We ran HSE06 on r²SCAN geometries on an O atom (of a hydroxyl; neighbours Ga at 1.87 Å (which has 4 O), Zn at 2.06 Å (4 O), Ga at 2.32 Å (6 O); H at 0.979 Å; 0.98 Å from the defect) at an O vacancy holding two H (charge +2; as one H on metal and a hydroxyl; the missing O was bonded to 2 Ga and 1 Zn; nearest metals Ga at 1.7 Å, Zn at 2.0 Å, Ga at 2.5 Å, Zn at 2.9 Å and Ga at 3.1 Å) in amorphous Ga-Zn oxide (Ga:Zn = 2:1) (remark: such values missed their lab check; a learned potential made the glass; includes a lasting rearrangement of the glass) and found that its quadrupole coupling C_Q of ¹⁷O is -5.75 MHz and its field-gradient asymmetry η is 0.42.